Computed values

CoSi₂(111) (bare, Si-Co-Si termination), surface Co atom (bonded to 7 Si, and to Si of the adsorbate; 0.4 Å below the adsorbate-free surface's top heavy atom) beside reacted SiMeCl3 (split into CH3Cl2Si (on Co and Si) and Cl (on Co and Si)), adsorbed at a surface density of 0.91 × 10¹⁴ per cm²; r²SCAN ΔSCF on r²SCAN+rVV10 geometries (remark: its lab check passed, but had no case like this; its calibration, in a metal, may not carry over; other products may be lower); Co 2p3/2 core-level binding energy relative to EF (calibrated against one experimental peak): 778.82 eV
bare Co(0001), surface Co atom (bonded to 9 Co, and to C of the adsorbate; level with the adsorbate-free surface's top heavy atom; one of 3 alike) beside reacted SiMe3Cl (split into C2H6Si (on Co), CH3 (on Co) and Cl (on Co)), coverage 1.19 per nm²; r²SCAN ΔSCF on r²SCAN+rVV10 geometries (remark: its lab check passed, but had no case like this; its calibration, in a metal, may not carry over; other products may be lower; about the mean of a spin-split line); Co 2p3/2 core-level binding energy relative to EF (calibrated against one experimental peak): 778.36 eV